CaAlGe in P63/mmc | r2SCAN meta-GGA | V/N: 22 Å³/atom
Ti2CH2 in P-3m1 | r2SCAN+rVV10 | V/N: 8 Å³/atom
LiNiAsH in P-6m2 | r2SCAN meta-GGA | V/N: 11 Å³/atom
Zn2InSbO6 in R3 | r2SCAN meta-GGA | V/N: 11 Å³/atom